DFT (r2SCAN) gives the (31-43) twin boundary in hcp Os a nearest-neighbor Os-Os distance (shortest) of 2.34 angstrom.